DFT results

wurtzite GaN (space group P63mc), B on Ga's site next to Mg on Ga's site, charge 0, spin 1/2, about C1 symmetry, nucleus: Ga with 4 N at 1.92 to 1.94 Å, 1.94 Å from the atom with the most spin | r2SCAN on HSE06 geometries (remark: the isotropic part lacks core polarization; in a test radical the isotropic part was over 25% off the all-electron value) | isotropic ⁶⁹Ga hyperfine coupling a -99.8 MHz | axial ⁶⁹Ga hyperfine coupling b (A∥ = a + 2b) 3.09 MHz
monoclinic Ga2O3, Be(Ga)–Va(O) center, charge 0, spin 1/2, on the Ga site with 4 O at a mean 1.84 Å and the O site with 3 Ga at a mean 1.91 Å, about Cs symmetry, nucleus: Ga with 6 O at 1.93 to 2.12 Å, 3.08 Å from the atom with the most spin, mean of 2 alike | DD-PBE0 on HSE06 geometries (remark: this charge is never the stable one; the isotropic part lacks core polarization) | isotropic ⁶⁹Ga hyperfine coupling a 42.0 MHz | axial ⁶⁹Ga hyperfine coupling b (A∥ = a + 2b) 0.70 MHz